DFT results

* wurtzite GaN (space group P63mc), B on Ga's site next to interstitial N, charge +1, Cs symmetry, local vibrational mode: the 3rd highest of 8: r2SCAN kinetic energy distribution (KED) fraction for the B atom in the defect 0.52, mode kinetic energy fraction on N at 1.61 Å from the defect's B 0.09, mode kinetic energy fraction on N at 1.60 Å from the defect's B 0.09, mode kinetic energy fraction on N at 1.65 Å from the defect's B 0.07, angle between the c axis and the displacement of the defect B atom 90 deg